Simulation summary

| Crystal | Symmetry | System | Method | Energy cost of the most favorable two-atom site exchange from a machine learning interatomic potential, in cells relaxed by that potential and not by DFT [eV] | MLIP energy of the most stable alternative ordering relative to the crystal (smallest cells, or any cell if clearly below the crystal, relaxed with the MLIP but not DFT) [meV atom⁻¹] |
|---|---|---|---|---|---|
| CoTa$_4$As | No. 97 | pair: As Co | a learned potential | 0.13 | -28 |
| GaY$_3$Te$_2$ | No. 12 | pair: Ga Te | a learned potential | 0.18 | -2 |
| ScNi2In | Fm-3m | pair: In Sc | a learned potential | 1.32 | 44 |
| LiHo4Al3 | I4/mmm | pair: Al Li | a learned potential | 0.14 | -1 |
| Ti3Nb2Ge3 | P63/mcm | pair: Nb Ti | a learned potential | -0.07 | -15 |
| SnHgCu$_2$Te$_4$ | No. 121 | pair: Cu Hg | a learned potential | 0.22 | 5 |